DFT results

Calculations on an ultrathin sheet of GaTe (uniaxial strain εyy = +1%, y in-plane and ⊥ shortest lattice vector) with HSE06 yield an electron affinity of 3.5 eV.

With GGA-PBEsol, we obtain for a sheet of PbO an electron affinity of 2.0 eV.

Calculations on an ultrathin sheet of AlSe (in the GaSe lattice) with GGA-PBEsol yield an electron affinity of 3.9 eV.

With HSE06@PBE, we obtain for an ultrathin sheet of ZnBi2Te4 (strained +3.6% along both in-plane axes) an electron affinity of 4.6 eV.

Calculations on an ultrathin sheet of Sn3V2O8 (strained +3.6% along both in-plane axes) with revPBE yield an electron affinity of 3.0 eV.

With r²SCAN, we obtain for an ultrathin sheet of HgI2 (in the CdI2 lattice) an electron affinity of 4.7 eV.

With MS2, we obtain for an ultrathin sheet of ordered Sn0.5Ge0.5S2 (ΔL/L0 = +2% along the in-plane direction orthogonal to a shortest lattice vector, other dimensions clamped) an electron affinity of 5.6 eV.

Calculations on an ultrathin sheet of HfZrTiSe6 (strained +0.75% along both in-plane axes) with HSE06 yield an electron affinity of 5.0 eV.